{"formula": "uncovered (111) face of CoSi2 with a terminal silicon–cobalt–silicon trilayer", "case": "surface Si atom (bonded to 2 Co and Si, and to C of the adsorbate; 0.1 Å above the adsorbate-free surface's top heavy atom) beside reacted CF (split into C (on Si) and F (on Si)), surface coverage 0.91 nm⁻²", "xc": "PBEsol ΔSCF on r²SCAN+rVV10 geometries", "remark": "its lab check passed, but had no case like this; other products may be lower", "Si 2p3/2 core-level binding energy (CLBE, Fermi-level reference, aligned to one measured peak) [eV]": 99.37, "Si 2p3/2 BE shift from the substrate signal [eV]": -0.21}
{"formula": "isolated slab with 8 metal-atom layers built from bulk P21/c ZrO2 in the (-101) orientation", "case": "3 × (O → 2 F) per face per cell, cell area 35 Å²", "xc": "r²SCAN+rVV10", "remark": "not checked against measurements", "interlayer relaxation between cation layers 1 and 2 relative to the bulk (numbered from the surface, averaged over both faces) [%]": 9.7, "interlayer relaxation between cation layers 2 and 3 relative to the bulk (numbered from the surface, averaged over both faces) [%]": 2.2, "interlayer relaxation between cation layers 3 and 4 relative to the bulk (numbered from the surface, averaged over both faces) [%]": -0.9, "interlayer relaxation between cation layers 4 and 5 relative to the bulk (numbered from the surface, averaged over both faces) [%]": -0.9}
{"formula": "cyclo[CCH2CH2CHCHCH2CH2CH] adsorbate on Al-terminated CuAl2(001) in the θ phase", "xc": "optB88-vdW//rev-vdW-DF2", "remark": "the same calculation in rev-vdW-DF2 missed its lab check", "E_f (vs. CH4(g), H2(g)) [eV]": 6.99}
{"formula": "polar orthorhombic (Pca21) HfO2 with Al on 6.25% of the cation sites and compensating vacancies on 1.56% of the O sites, with the dopants filling adjacent cation planes in turn, normal to the polar phase's b axis", "case": "stress-free, Hf30Al2O63 cell", "xc": "r²SCAN+rVV10", "volume/cation [Å3]": 33.03, "average anion off-centering along the polar direction, relative to the fluorite sites [Å]": 0.236}
{"formula": "SrHg2Sn2", "sg": "C2/m, #12", "case": "r²SCAN geometry, b < c < a setting", "xc": "PBEsol + Boltzmann transport with a constant mean free path", "remark": "not checked against measurements", "transverse orbital magnetoresistance Δρ/ρ at Bλ = 100 T nm (averaged over three axes) [%]": 4.6, "transverse orbital magnetoresistance Δρ/ρ at Bλ = 1000 T nm (averaged over three axes) [%]": 100, "longitudinal orbital magnetoresistance Δρ/ρ at Bℓ = 100 T nm, averaged over three axes [%]": 2.2, "longitudinal orbital magnetoresistance Δρ/ρ at Bℓ = 1000 T nm, averaged over three axes [%]": 32}
{"formula": "WZ Al0.75Sc0.25N (bulk)", "case": "ordered alloy with zigzag chains of the rarer cation, stress-free", "xc": "LDA on r²SCAN+rVV10 geometries", "remark": "not checked against measurements", "calculated bandgap [eV]": 3.53}
{"formula": "gas-phase protolysis Ir(C2H4)2Cp + HCOOH → Ir(C2H4)2(HCOO) + CpH", "xc": "transition-state theory with Eckart tunneling on r²SCAN-D4//ωB97X-D3(BJ)", "remark": "the same calculation in ωB97M-V missed its lab check on rates", "log10 of the bimolecular rate constant in cm³/(molecule·s) at 100 °C (high-pressure limit)": -26.4, "log10 of the bimolecular rate constant in cm³/(molecule·s) at 200 °C (high-pressure limit)": -24.0, "log10 of the bimolecular rate constant in cm³/(molecule·s) at 300 °C (high-pressure limit)": -22.4, "log10 of the bimolecular rate constant in cm³/(molecule·s) at 400 °C (high-pressure limit)": -21.3}
{"formula": "fragmentation of surface-bound Ni(CH3CH(CH3)NC(CH2)NCH(CH3)CH3) into adsorbed atomic nickel and adsorbed CH3CH(CH3)NC(CH2)NCH(CH3)CH3 on the silicon-terminated NiSi2(111) facet", "xc": "r²SCAN+rVV10//rev-vdW-DF2", "remark": "the same calculation in rev-vdW-DF2 missed its lab check; no saddle was found on the path", "peak energy of the proposed reaction pathway with respect to the adsorbed reactant [eV]": 0.27}
{"formula": "(Ca, Si)-codoped w-AlN with Ca on 8.33% and Si on 8.33% of cation sites", "case": "(0001) layer biaxially strained by -1%, one Al40Ca4Si4N48 quasirandom cell, no configurational averaging", "xc": "r²SCAN+rVV10", "ρ [g cm⁻³]": 3.301, "effective polar phonon frequency perpendicular to the c axis [cm-1]": 651, "effective polar phonon frequency along the c axis [cm-1]": 589}
{"formula": "pristine W(110)", "case": "ordered monolayer of the thiol C11H22S (R-SH → RS* + ½ H2, R = undec-10-enyl), areal density 3.54 nm⁻², 1-molecule supercell", "xc": "rev-vdW-DF2", "remark": "this kind of calculation missed its lab check; such changes were mostly too negative", "ΔWF upon coating [eV]": -1.56}
{"formula": "N + Rh system (two neutral atoms in free space)", "case": "lowest-energy electronic solution found, interaction potential in units of the bare nucleus–nucleus Coulomb energy", "xc": "scalar-relativistic r²SCAN", "remark": "not checked against measurements", "screening function at an interatomic distance of 1 Å": 0.00643, "screening function at an interatomic distance of 1.1 Å": 0.00343, "screening function at an interatomic distance of 1.2 Å": 0.00146, "screening function at an interatomic distance of 1.3 Å": 0.000197, "screening function at an interatomic distance of 1.4 Å": -0.000596, "screening function at an interatomic distance of 1.5 Å": -0.00108}
{"formula": "amorphous indium gallium zinc oxide with an atomic ratio of In:Ga:Zn = 1:1:4", "case": "O atom (bonded to 1 In and 3 Zn; 2.78 Å from the defect) at an O vacancy (charge +2; the missing O was bonded to 1 In and 3 Zn; nearest metals Zn at 1.9 Å, Zn at 2.1 Å, In at 2.2 Å, Zn at 2.5 Å and Zn at 3.6 Å)", "xc": "r2SCAN meta-GGA", "remark": "such values missed their lab check; a learned potential made the glass", "nuclear quadrupole coupling constant C_Q of ¹⁷O [MHz]": -1.34, "quadrupolar asymmetry": 0.65}
{"formula": "the gas-phase dissociative electron attachment e⁻ + i-C3F7I → CF3CFI⁻ + CF3", "case": "parent molecule: heptafluoro-2-iodopropane", "xc": "r²SCAN-D4//ωB97X-D3(BJ)", "remark": "not checked against measurements", "thermodynamic threshold energy at 0 K [eV]": 1.29}
{"formula": "4-layer stack of H-MoTe2 in AbA BcB CaC AbA stacking", "case": "stacking sequence read from the bottom up, capital letters denote anions", "xc": "HSE06 on r²SCAN+rVV10 geometries", "remark": "not checked against measurements", "fraction of the CBM state localized on layer 1 from the bottom [%]": 30, "fraction of the CBM state localized on layer 2 from the bottom [%]": 43, "fraction of the CBM state localized on layer 3 from the bottom [%]": 22, "fraction of the CBM state localized on layer 4 from the bottom [%]": 5}
{"formula": "gaseous WBr4", "case": "10 Pa in 100 Pa N2", "xc": "unimolecular rate theory on PBE0-D3(BJ)", "remark": "the same calculation in ωB97M-V missed its lab check on main-group rates", "log10 of an upper bound on the summed rates of all one-step unimolecular decomposition channels in s⁻¹ at 100 °C": -26.8, "log10 of an upper bound on the summed rates of all one-step unimolecular decomposition channels in s⁻¹ at 200 °C": -17.9, "log10 of an upper bound on the summed rates of all one-step unimolecular decomposition channels in s⁻¹ at 300 °C": -12.3, "log10 of an upper bound on the summed rates of all one-step unimolecular decomposition channels in s⁻¹ at 400 °C": -8.6, "lower bound on decomposition temperature T_dec, defined by a total one-step unimolecular rate of 0.01 s⁻¹ [°C]": 715}
{"formula": "wurtzite Ga0.75Sc0.25N doped with 2.08% B on the cation sites", "case": "fully relaxed Ga35Sc12BN48 supercell, one special quasi-random structure", "xc": "r2SCAN meta-GGA", "remark": "not checked against measurements", "low-frequency dielectric constant for E ⊥ c, clamped cell": 10.59, "c-axis static dielectric constant, strain-clamped": 12.82}
{"formula": "Si(110) with adsorbed H covering the rest of the surface", "case": "gain peak (mostly the antisymmetric stretch of H bonded to two Si) in the infrared difference spectrum (after less before, reacting groups only, field normal to the surface, 20 cm-1 line width) of the step SiH2Cl* → SiH* + HCl(g) (at two bonded surface atoms (Ge-SiH2Cl and Ge-H)), in-plane cell area of 1.3 nm²", "xc": "r²SCAN+rVV10", "remark": "the product may have lower forms", "harmonic frequency ω [cm-1]": 1597}
{"formula": "bare Ru(0001) surface", "case": "reaction Ru(EtCp)(dmpd) → C14H19Ru* + H* (by C-H scission; Ru(EtCp)(dmpd) = (2,4-dimethylpentadienyl)(ethylcyclopentadienyl)ruthenium) at a full inhibitor layer of bis(dimethylamino)dimethylsilane (bound by SiMe2(NMe2)2 → SiC6H17N2* + ½ H2; 1.9 per nm²), at a gas pressure of 10 Pa, in a 1.57 nm² simulation cell", "xc": "transition-state theory on r²SCAN+rVV10", "remark": "not checked against measurements; an unconfirmed saddle; the inhibitors move aside, over an unknown barrier; with estimated vibrations", "Arrhenius activation energy of the reaction from the adsorbed state at 250 °C [eV]": 0.88, "lg(A/s⁻¹) for the forward reaction of the adsorbed reactant, T = 250 °C": 14.0, "log10 of the surface reaction rate constant relative to the adsorbed state, k in s⁻¹, T = 250 °C": 5.5, "base-10 logarithm of the reverse rate coefficient in s⁻¹ at 250 °C": 6.1, "lg of the reactive collision probability at the surface at 250 °C": -6.6}
{"formula": "H interstitial defect in a low-density amorphous InGaZnO4 network (5.24 g cm⁻³)", "case": "structure 4, 168 atoms per cell", "xc": "HSE06 + transition-state theory with r²SCAN prefactors", "remark": "a learned potential made the glass; the activation energy is too high, to judge by measurements", "log10 D (cm²/s) at 100 °C, q = +1": -18.8, "log10 D (cm²/s) at 200 °C, q = +1": -15.4, "log10 D (cm²/s) at 300 °C, q = +1": -13.1, "log10 D (cm²/s) at 400 °C, q = +1": -11.6}
{"formula": "gas-phase electron-impact dissociative ionization N2O + e⁻ → O⁺ + N2 + 2e⁻", "case": "parent molecule: nitrous oxide", "xc": "CCSD(T)//ωB97X-D3(BJ)", "thermodynamic threshold energy at 0 K [eV]": 15.08}
{"formula": "gaseous Pd(CO)2", "case": "name: dicarbonylpalladium", "xc": "ωB97X-D3(BJ)", "zero point energy (ZPE) [eV]": 0.393, "min. harmonic vib. freq. [cm-1]": 22, "highest normal-mode frequency (harmonic) [cm-1]": 2240}
{"formula": "allyl cation formation by electron impact in the gas phase (e + Ir(C3H5) → C3H5⁺ + Ir + 2e)", "xc": "B2GP-PLYP-D3(BJ)//ωB97X-D3(BJ)", "remark": "not checked against measurements; includes a large, rough spin-orbit shift", "thermodynamic threshold energy at 0 K [eV]": 11.33}
{"formula": "Ni at the Σ19 (116) symmetric tilt grain boundary about [1-10] in bcc Mo", "case": "one Mo atom replaced by solute per 0.61 nm² of GB, 0.9 Å from the boundary plane", "xc": "r2SCAN meta-GGA", "remark": "this method missed its lab check", "solute segregation energy, referenced to a substitutional site in bulk Mo (negative values favour segregation) [eV]": -1.58}
{"formula": "the gas-phase ion-pair formation e⁻ + ScMe3 → ScMe2⁺ + CH3⁻ + e⁻", "xc": "B2GP-PLYP-D3(BJ)//ωB97X-D3(BJ)", "remark": "not checked against measurements", "thermodynamic threshold energy at 0 K [eV]": 8.97}